Computed values

formula & space group & system & method & theoretical band-gap energy [eV] \\
\hline
Cd4 O1 S3 & Pmn2$_{1}$ & - & PBEsol+D3 & 0.69 \\
BaSrGeS4 & P21/m & -0.8% uniaxial strain along [100] & r²SCAN & 2.98 \\